HfRuSi (Pnma)
functional: r2SCAN+SOC
E_form: -0.97 eV/atom

PtGe2 (Fm-3m)
functional: GGA-PBEsol
E_form: -0.35 eV/atom

BeAg₂SnSe₄ (I4̄2m)
functional: PBEsol+D3(BJ)
remark: doubtful: it includes the strain energy of another functional's geometry
E_form: -0.24 eV/atom

Hf₂NiC (Cmcm)
functional: PET-OMat-S (machine-learned potential)
E_form: -0.72 eV/atom

Mg₃Zn₄Cd₂Se₉ (Cm)
functional: SCAN
remark: doubtful: it includes the strain energy of another functional's geometry
E_form: -0.97 eV/atom

Sr₂Sb₂Te (I4/mmm)
functional: SevenNet-l3i5 (machine-learned potential)
E_form: -1.04 eV/atom

MoPt2SiGe2 (Pmc21)
functional: r²SCAN
E_form: -0.47 eV/atom

AgCuGa₂Se₄ (I4̄)
functional: GGA-PBEsol
E_form: -0.43 eV/atom

ordered PbSe₀.₃₇₅S₀.₆₂₅ (P2/m)
functional: r²SCAN
E_form: -0.67 eV/atom

Zr2PdPt3Si4 (C222)
functional: GGA-PBEsol
E_form: -0.89 eV/atom

Sn₃Pb₅S₂Se₄Te₂ (I4/mmm)
functional: LDA
remark: doubtful: it includes the strain energy of another functional's geometry
E_form: -0.41 eV/atom

Mg₃Si₂ (P4₃2₁2)
functional: HSE
remark: doubtful: it includes the strain energy of another functional's geometry
E_form: -0.01 eV/atom